pseudomorphic In0.5Ga0.5As/InP(001) heterostructure, interface 1 by HISS (remark: the alloy is an ordered stand-in; the same calculation in HSE06 missed its lab check) → valence band offset (VBM of In0.5Ga0.5As less that of InP) 0.50 eV
two-Si-backed N dangling-bond trap near the Si2N2O-on-Si(001) interface, 4.7 Å into the amorphous Si2N2O from interface 2 by DFT-HSE06 (remark: one site in one model; this method missed its lab check) → isotropic hyperfine coupling constant A_iso of the 14N nucleus with the most spin density, charge state 0 22.2 MHz
an extra Co atom in organosilicate glass (SiCOH) with one methyl group to each Si, mean over cells' lowest sites by DD-PBE0 on r2SCAN geometries (remark: not checked against measurements; the glass is a bond-switching model; this method may prefer other sites) → trap level E_t − E_v (0/1+) 5.92 eV, trap level E_t − E_v (1-/0) 7.09 eV
interstitial N in a heterostructure of monoclinic HfO2(001) between Ti3AlC(001) electrodes, in the electrode's outer plane at interface 1, 7.5×10¹³ per cm² by DFT-r2SCAN (remark: one site in one model; only its sign was checked against measurements) → change in electron barrier height, ΔΦ_B,n (positive = higher EWF) -0.02 eV